Computed values

ordered KBr0.2I0.8 (#139) by PBEsol+D3(BJ) => harmonic mean of the directional hole effective masses 1.010 m₀